Within r²SCAN+D3(BJ), CuO2 [Cmcm] (at 5 GPa) is found to have a calculated band gap of 0.0 eV. Sn2Ge3SiN8 [Pm, No. 6] ((001) in-plane biaxial strain of +2%) was studied in DFT-PBE, where its energy relative to the unstrained cell equals 8.089 meV/atom and its mean in-plane stress, positive in tension equals 4.786 GPa. La5N4Sb [C2/m, No. 12] was studied in DFT-PBEsol, where its lattice constant a equals 12.30 Å, its lattice constant b equals 3.680 Å, its lattice constant c equals 10.88 Å, its density equals 6.600 g/cm³, its mean distance to the nearest neighbour equals 2.543 Å and its β of the conventional cell equals 117.0 °. Within PBE+D3, Na3HI2 [P4/mmm, No. 123] is found to have a hole mass (harmonic mean over directions) of 1.401 m_e. Within MS2, ordered In0.75Al0.25N [Pc, No. 7] is found to have a calculated band gap of 0.5 eV. Ni2In3 intermetallic [P-3m1, No. 164] was studied in DFT-PBEsol, where its resistivity times mean free path, ρλ (along c) equals 18.62 10⁻¹⁶ Ω m². Within DFT-r2SCAN, Hf2WMo3N6 (hafnium tungsten molybdenum nitride) [P3m1, No. 156] (at 6 GPa) is found to have a density of states within about 0.4 eV of the Fermi level of 0.376 states/eV per atom. Within DFT-PBE, Mg2Cd2HgSe5 (magnesium cadmium mercury selenide) [P3m1, No. 156] is found to have a lattice constant a of 4.350 Å, a lattice constant c of 35.23 Å, a density of 4.999 g/cm³ and a mean distance to the nearest neighbour of 2.643 Å.